Calculated properties

Calculations on FeMoO4 (space group F-43m) with PBEsol+DMFT yield a largest local d moment surviving at long times in the paramagnet of 3.754 Bohr magnetons and a largest instantaneous d-electron local moment of 3.796 Bohr magnetons.
Calculations on VHg2Ga (space group P4/mmm) with PBEsol+DMFT yield a largest local d moment surviving at long times in the paramagnet of 2.595 Bohr magnetons and a largest instantaneous d-electron local moment of 3.084 Bohr magnetons.
With PBEsol+DMFT, we obtain for Ti2Pd2GaBi (space group I-42d) a largest local d moment surviving at long times in the paramagnet of 0.023 Bohr magnetons and a largest instantaneous d-electron local moment of 1.637 Bohr magnetons.
Calculations on the (110) surface of WMo2Cr (space group F-43m) (6.5 Å film) with PBEsol+DMFT yield a largest local d moment surviving at long times in the paramagnet of 1.820 Bohr magnetons, a largest instantaneous d-electron local moment of 2.741 Bohr magnetons and a quasiparticle mass enhancement of 2.012.
Calculations on a (001)-oriented V4SiSe8 surface (space group F-43m) (film thickness 14.9 Å) with PBEsol+DMFT yield a largest local d moment surviving at long times in the paramagnet of 0.991 Bohr magnetons, a largest instantaneous d-electron local moment of 2.041 Bohr magnetons and a quasiparticle mass enhancement of 2.196.
Calculations on Co replacing Ge in L12 Fe3Ge (substituted fraction x = 1/8) with PBEsol+DMFT yield a largest local d moment surviving at long times in the paramagnet of 1.724 Bohr magnetons and a largest instantaneous d-electron local moment of 2.299 Bohr magnetons.
With PBEsol+DMFT, we obtain for ordered MnAl1.5Ga1.5 (space group C222) a largest local d moment surviving at long times in the paramagnet of 2.176 Bohr magnetons and a largest instantaneous d-electron local moment of 2.730 Bohr magnetons.
Calculations on the (110) surface of Sc3MnNi2 (space group P4/mmm) (4.4 Å film) with PBEsol+DMFT yield a largest local d moment surviving at long times in the paramagnet of 3.180 Bohr magnetons and a largest instantaneous d-electron local moment of 3.397 Bohr magnetons.
With PBEsol+DMFT, we obtain for a (110)-oriented RuFeP4 surface (space group P2/m) (film thickness 4.9 Å) a largest local d moment surviving at long times in the paramagnet of 0.130 Bohr magnetons and a largest instantaneous d-electron local moment of 1.633 Bohr magnetons.
With PBEsol+DMFT, we obtain for the (11-20) surface of Sr2FeAuO6 (space group R-3) (8.4 Å film) (remark: not the ground state) a largest local d moment surviving at long times in the paramagnet of 3.106 Bohr magnetons and a largest instantaneous d-electron local moment of 3.352 Bohr magnetons.
With PBEsol+DMFT, we obtain for Co replacing Al in cubic AlN (space group F-43m) (3.7% Co-doped) a largest local d moment surviving at long times in the paramagnet of 3.590 Bohr magnetons and a largest instantaneous d-electron local moment of 3.643 Bohr magnetons.
Calculations on the (110) surface of Ti2CrCo (space group Fm-3m) (8.4 Å film) with PBEsol+DMFT yield a largest local d moment surviving at long times in the paramagnet of 2.971 Bohr magnetons and a largest instantaneous d-electron local moment of 3.356 Bohr magnetons.
With PBEsol+DMFT, we obtain for the (100) surface of MnRh5Cu2 (space group I4/mmm) (3.8 Å film) a largest local d moment surviving at long times in the paramagnet of 3.822 Bohr magnetons and a largest instantaneous d-electron local moment of 3.959 Bohr magnetons.
With PBEsol+DMFT, we obtain for γ-Ti3O5 a largest local d moment surviving at long times in the paramagnet of 0.408 Bohr magnetons and a largest instantaneous d-electron local moment of 1.332 Bohr magnetons.
With PBEsol+DMFT, we obtain for a neutral Ga antisite on the Te site in MnGa2S3Te (space group P1) (35-atom supercell) a largest local d moment surviving at long times in the paramagnet of 4.778 Bohr magnetons and a largest instantaneous d-electron local moment of 4.802 Bohr magnetons.
Calculations on Cd substituting for Zn (6-fold site) in NiZn2O4 (space group Imma) (1 in 8) with PBEsol+DMFT yield a largest local d moment surviving at long times in the paramagnet of 0.301 Bohr magnetons and a largest instantaneous d-electron local moment of 1.235 Bohr magnetons.
With PBEsol+DMFT, we obtain for ilmenite-type NiTiO3 (remark: not the ground state) a largest local d moment surviving at long times in the paramagnet of 1.845 Bohr magnetons and a largest instantaneous d-electron local moment of 1.891 Bohr magnetons.
Calculations on beta-Mn-type Mo3Al2C with PBEsol+DMFT yield a largest local d moment surviving at long times in the paramagnet of 0.159 Bohr magnetons, a largest instantaneous d-electron local moment of 1.755 Bohr magnetons and a quasiparticle mass enhancement of 1.139.
Calculations on Pd replacing As in Cu3AsS4 (space group P-43m) (substituted fraction x = 1/4) with PBEsol+DMFT yield a largest local d moment surviving at long times in the paramagnet of 0.183 Bohr magnetons and a largest instantaneous d-electron local moment of 0.973 Bohr magnetons.
Calculations on MoMn2Al (space group Fm-3m) with PBEsol+DMFT yield a largest local d moment surviving at long times in the paramagnet of 1.350 Bohr magnetons, a largest instantaneous d-electron local moment of 2.440 Bohr magnetons and a quasiparticle mass enhancement of 2.588.
With PBEsol+DMFT, we obtain for Fe2CoPtB2 (space group Fmm2) a largest local d moment surviving at long times in the paramagnet of 1.393 Bohr magnetons, a largest instantaneous d-electron local moment of 2.148 Bohr magnetons and a quasiparticle mass enhancement of 2.761.
Calculations on the (110) surface of Ir4Co (space group I4/m) (4.2 Å film) with PBEsol+DMFT yield a largest local d moment surviving at long times in the paramagnet of 0.645 Bohr magnetons, a largest instantaneous d-electron local moment of 1.601 Bohr magnetons and a quasiparticle mass enhancement of 1.279.
Calculations on In15NiSe16 (space group P3m1) with PBEsol+DMFT yield a largest local d moment surviving at long times in the paramagnet of 0.721 Bohr magnetons and a largest instantaneous d-electron local moment of 1.057 Bohr magnetons.
With PBEsol+DMFT, we obtain for Cd replacing Mn (next to 4 Nb and 4 Ti) in Ti3NbMn4 (space group Pmmm) (25% Cd-doped) a largest local d moment surviving at long times in the paramagnet of 0.427 Bohr magnetons and a largest instantaneous d-electron local moment of 1.992 Bohr magnetons.